Task: estimate the RPBE on rescaled rev-vdW-DF2 geometries result for the NiSi(111) slab with one F atom substituted at the Si site 4.9 Å below its Ni/Si-terminated surface (c > a > b cell setting) (remark: the same calculation in rev-vdW-DF2 missed its lab check on pure metals).
Answer: ΔE for host + HF(g) → host with F replacing one Si + ½ H<sub>2</sub>(g) + Si(s) 2.93 eV

Q: What does r²SCAN+rVV10 on rescaled rev-vdW-DF2 geometries give for Ga_Al in Al<sub>3</sub>Sc(111) (top surface layer, Al/Sc-terminated) (remark: the same calculation in rev-vdW-DF2 missed its lab check on pure metals)?
A: The substitution energy E<sub>sub</sub> with GaH<sub>3</sub> gas minus 3/2 H<sub>2</sub> as the Ga reservoir and solid Al as the Al reservoir is -1.78 eV and the segregation energy relative to the equivalent site 4.9 Å below the surface (negative if this site is favored) is -0.11 eV.

Task: estimate the BEEF-vdW on rescaled rev-vdW-DF2 geometries result for Sb-substituted C54-TiSi<sub>2</sub>(111) (Si-terminated, one Si → Sb, site depth 3.1 Å) (unit cell with a < b < c) (remark: the same calculation in rev-vdW-DF2 missed its lab check on pure metals; the clean surface is partly reconstructed).
Answer: substitution energy E<sub>sub</sub> with SbH<sub>3</sub> gas minus 3/2 H<sub>2</sub> as the Sb reservoir and solid Si as the Si reservoir -0.05 eV and segregation energy relative to the equivalent site 4.4 Å below the surface (negative if this site is favored) -0.04 eV

Task: estimate the PBEsol on r²SCAN geometries result for Rh_Ru in a-Ru<sub>70</sub>Ta<sub>30</sub> (mean across local environments, one per site) (remark: not checked against measurements; a learned potential made the glass).
Answer: substitutional energy with respect to bulk rhodium and bulk ruthenium -0.30 eV

Task: estimate the r²SCAN+rVV10 on rescaled rev-vdW-DF2 geometries result for substitutional P at a site 1.8 Å below the Cu(100) surface (remark: the same calculation in rev-vdW-DF2 missed its lab check on pure metals).
Answer: substitution energy E<sub>sub</sub> with PH<sub>3</sub> gas minus 3/2 H<sub>2</sub> as the P reservoir and solid Cu as the Cu reservoir 0.05 eV and segregation energy relative to the equivalent site 5.4 Å below the surface (negative if this site is favored) 0.16 eV

Task: estimate the r²SCAN+rVV10 on rescaled rev-vdW-DF2 geometries result for the Si-terminated TaSi<sub>2</sub>(10-12) slab with one B atom substituted for Si in its uppermost atomic plane (remark: the same calculation in rev-vdW-DF2 missed its lab check on pure metals).
Answer: substitution energy E<sub>sub</sub> with BH<sub>3</sub> gas minus 3/2 H<sub>2</sub> as the B reservoir and solid Si as the Si reservoir 0.28 eV and segregation energy relative to the equivalent site 4.2 Å below the surface (negative if this site is favored) -0.27 eV

Q: What does RPBE on rescaled rev-vdW-DF2 geometries give for the RhAl(110) slab with one Ga atom substituted at the Rh site 2.3 Å below its Al/Rh-terminated surface (remark: the same calculation in rev-vdW-DF2 missed its lab check on pure metals)?
A: The substitution energy E<sub>sub</sub> with GaH<sub>3</sub> gas minus 3/2 H<sub>2</sub> as the Ga reservoir and solid Rh as the Rh reservoir is 1.10 eV and the segregation energy relative to the equivalent site 4.3 Å below the surface (negative if this site is favored) is -0.71 eV.

Task: estimate the r²SCAN+rVV10 on rescaled rev-vdW-DF2 geometries result for Al in place of one Si atom 5.6 Å below the Si-terminated ZrSi2(021) surface (axes c < a < b) (remark: the same calculation in rev-vdW-DF2 missed its lab check on pure metals).
Answer: ΔE<sub>sub</sub> (Al from Al(s), Si to Si(s)) 0.54 eV

Task: estimate the RPBE on rescaled rev-vdW-DF2 geometries result for substitutional B at a top-layer Ni site of the Ni-terminated δ-Ni<sub>2</sub>Si(100) surface (c > a > b cell setting) (remark: the same calculation in rev-vdW-DF2 missed its lab check on pure metals; the clean slab may be magnetic).
Answer: reaction energy for substituting B for Ni, consuming BH<sub>3</sub>(g) and releasing 3/2 H<sub>2</sub>(g) and ferromagnetic Ni(s) 0.07 eV

Task: estimate the r²SCAN+rVV10 on rescaled rev-vdW-DF2 geometries result for the Si-terminated NbSi<sub>2</sub>(10-12) slab with one Mo atom substituted for Si in its uppermost atomic plane (off-site relaxation of Mo) (remark: the same calculation in rev-vdW-DF2 missed its lab check on pure metals).
Answer: ΔE<sub>sub</sub> (Mo from Mo(s), Si to Si(s)) 2.58 eV and segregation energy relative to the equivalent site 4.1 Å below the surface (negative if this site is favored) 0.26 eV

Q: What does rev-vdW-DF2 give for substitutional Sb at a site 2.2 Å below the Ti(0001) surface (remark: this method missed its lab check on pure metals; magnetic, but relaxed without spin)?
A: The substitution energy E<sub>sub</sub> with SbH<sub>3</sub> gas minus 3/2 H<sub>2</sub> as the Sb reservoir and solid Ti as the Ti reservoir is -2.37 eV.

Task: estimate the RPBE on r²SCAN geometries result for Mo_Ta in a-Ta<sub>36</sub>Si<sub>14</sub>N<sub>50</sub> (mean across local environments, one per site) (remark: not checked against measurements; a learned potential made the glass; only 1 site gave a value).
Answer: substitutional energy with respect to bulk molybdenum and bulk tantalum 0.63 eV

Q: What does r²SCAN+rVV10 on rescaled rev-vdW-DF2 geometries give for Br_Co in CoSi<sub>2</sub>(110) (top surface layer, Co/Si-terminated) (off-site relaxation of Br) (remark: the same calculation in rev-vdW-DF2 missed its lab check on pure metals)?
A: The energy to replace cobalt with bromine, using ferromagnetic solid cobalt and gas-phase HBr minus ½ H<sub>2</sub> as reservoirs is -0.14 eV and the segregation energy relative to the equivalent site 3.8 Å below the surface (negative if this site is favored) is -4.44 eV.

Q: What does rev-vdW-DF2 give for substitutional I at the Pt site 4.0 Å below the Si-terminated PtSi(011) surface (c > a > b cell setting) (remark: this method missed its lab check on pure metals; a whole plane shifted sideways, so it may depend on the slab's size; metastable, as a structure with a displaced host atom lies over 1 eV lower)?
A: The ΔE for host + HI(g) → host with I replacing one Pt + ½ H<sub>2</sub>(g) + Pt(s) is 5.62 eV.

Task: estimate the r²SCAN+rVV10 on rescaled rev-vdW-DF2 geometries result for the IrAl(110) slab with one P atom substituted at the Ir site 0.3 Å below its Al/Ir-terminated surface (off-site relaxation of P) (remark: the same calculation in rev-vdW-DF2 missed its lab check on pure metals).
Answer: substitution energy E<sub>sub</sub> with PH<sub>3</sub> gas minus 3/2 H<sub>2</sub> as the P reservoir and solid Ir as the Ir reservoir 0.94 eV and segregation energy relative to the equivalent site 4.4 Å below the surface (negative if this site is favored) -2.61 eV

Task: estimate the PBEsol on r²SCAN geometries result for Rh on Ta's site in amorphous Ta50N32O18 (mean over sites) (remark: not checked against measurements; a learned potential made the glass).
Answer: substitutional energy with respect to bulk rhodium and bulk tantalum 0.82 eV

Task: estimate the rev-vdW-DF2 result for substitutional Br at a lattice site 1.9 Å below the ferromagnetic Co(0001) surface (remark: this method missed its lab check on pure metals).
Answer: energy to replace cobalt with bromine, using ferromagnetic solid cobalt and gas-phase HBr minus ½ H<sub>2</sub> as reservoirs 3.33 eV and segregation energy relative to the equivalent site 4.0 Å below the surface (negative if this site is favored) 0.24 eV

Task: estimate the r²SCAN+rVV10 on rescaled rev-vdW-DF2 geometries result for Sn in place of one Al atom 1.1 Å below the Al-terminated Al3Ti(110) surface (remark: the same calculation in rev-vdW-DF2 missed its lab check on pure metals).
Answer: substitution energy referenced to solid α-Sn and solid Al 0.10 eV and segregation energy relative to the equivalent site 4.0 Å below the surface (negative if this site is favored) -0.50 eV

Task: estimate the r²SCAN+rVV10 on rescaled rev-vdW-DF2 geometries result for substitutional P at a site 2.1 Å below the Ru(0001) surface (remark: the same calculation in rev-vdW-DF2 missed its lab check on pure metals).
Answer: substitution energy E<sub>sub</sub> with PH<sub>3</sub> gas minus 3/2 H<sub>2</sub> as the P reservoir and solid Ru as the Ru reservoir 0.10 eV and segregation energy relative to the equivalent site 4.2 Å below the surface (negative if this site is favored) -0.33 eV

Task: estimate the RPBE on rescaled rev-vdW-DF2 geometries result for I in place of one Rh atom 4.5 Å below the stepped Rh(211) surface (remark: the same calculation in rev-vdW-DF2 missed its lab check on pure metals).
Answer: ΔE for host + HI(g) → host with I replacing one Rh + ½ H<sub>2</sub>(g) + Rh(s) 2.92 eV

Q: What does rev-vdW-DF2 give for O in place of one Co atom 3.0 Å below the Co/Si-terminated CoSi(100) surface (O relaxes off the site) (remark: this method missed its lab check on pure metals; the clean slab may be magnetic; run without spin, though it may be magnetic)?
A: The substitution energy with O referenced to gas-phase H<sub>2</sub>O minus H<sub>2</sub> and Co to ferromagnetic bulk Co is 2.51 eV.

Q: What does BEEF-vdW on rescaled rev-vdW-DF2 geometries give for one P-for-Si substitution 0.5 Å deep in tetragonal WSi<sub>2</sub>(112) with Si termination (remark: the same calculation in rev-vdW-DF2 missed its lab check on pure metals)?
A: The substitution energy E<sub>sub</sub> with PH<sub>3</sub> gas minus 3/2 H<sub>2</sub> as the P reservoir and solid Si as the Si reservoir is -0.61 eV and the segregation energy relative to the equivalent site 4.4 Å below the surface (negative if this site is favored) is -0.53 eV.

Q: What does RPBE on rescaled rev-vdW-DF2 geometries give for substitutional Ru at the Ni site 3.8 Å below the Si-terminated NiSi<sub>2</sub>(111) surface (remark: the same calculation in rev-vdW-DF2 missed its lab check on pure metals)?
A: The substitution energy of Ru for Ni relative to solid Ru and ferromagnetic bulk Ni is -0.38 eV.

Q: What does RPBE on r²SCAN geometries give for Al_Hf in a-Hf<sub>41</sub>Si<sub>11</sub>N<sub>48</sub> (mean across local environments, one per site) (remark: not checked against measurements; a learned potential made the glass)?
A: The substitutional energy with respect to bulk aluminum and bulk hafnium is 1.63 eV.